DFT results

amorphous InGaZnO4, O atom (bonded to 1 In and 2 Ga; 3.48 Å from the defect) at interstitial H (charge -1; as a hydroxyl; nearest metals Zn at 2.4 Å, Ga at 2.5 Å, Ga at 2.7 Å, Zn at 2.9 Å and Zn at 2.9 Å) by HSE06 on r²SCAN geometries (remark: such values missed their lab check; a learned potential made the glass; it may ionize in a larger cell; metals trap two of the electrons, and in HSE06 such forms are almost never as stable as charge +1) → quadrupole coupling C_Q of ¹⁷O 5.30 MHz
otherwise H-covered 4H-SiC(000-1) with bilayer steps, reaction SiHCl3(g) → SiCl3* + H* (dissociative adsorption; SiCl3 goes to the C atom and H to the Si atom) at an atom of a step's edge and a top atom bonded to it (bare Si and bare C), 2.62 nm² cell by r²SCAN+rVV10 (remark: not checked against measurements) → adsorption energy before reaction (negative if bound) -0.50 eV, reaction energy (from the separated reactants to the product) -3.21 eV
gas-phase reaction IrF3(OH)⁻ → IrF3 + OH⁻ by ωB97M-V//ωB97X-D3(BJ) (remark: not checked against measurements) → dissociation energy at 0 K 5.34 eV
TiO2/GeO2 superlattice (rutile phase, (001) stacking), 1 and 1 cation planes in turn, stress-free, space group Cmmm by DFT-LDA (remark: not checked against measurements) → calculated band gap 1.2 eV
amorphous Al2O3 with 7.2 OH per nm², isopropoxodimethylaluminium adsorbed on a full inhibitor layer of aniline (bound by aniline + OH* → C6H6N* + H2O; 4.5 per nm²), 1.11 nm² cell by transition-state theory on r²SCAN+rVV10 (remark: not checked against measurements; one patch of a glass that a learned potential made; the slab has a lower form; with estimated vibrations) → log10 of the rate constant of molecular desorption in s⁻¹ (150 °C) 12.6
Cp adsorbed on Al/Ni-terminated NiAl(110) by r²SCAN+rVV10//rev-vdW-DF2 (remark: the same calculation in rev-vdW-DF2 missed its lab check) → formation energy (against CH4(g) and H2(g)) 5.90 eV
CoH(PF3)4 on Co/Si-terminated CoSi(100) by RPBE//rev-vdW-DF2 (remark: the same calculation in rev-vdW-DF2 missed its lab check) → adsorption energy (negative if bound) 0.58 eV, formation energy (against Co(s), HF(g), PH3(g) and H2(g)) -4.91 eV
gaseous Ir(SiH3)(CO), name: carbonyl(silyl)iridium by binary-encounter-Bethe (BEB) theory on Hartree-Fock orbitals with an ωB97M-V threshold (remark: not checked against measurements; Hartree-Fock's electronic state may differ from DFT's) → peak total electron-impact ionization cross section 13.6 Å², electron energy at the peak of the ionization cross section 71 eV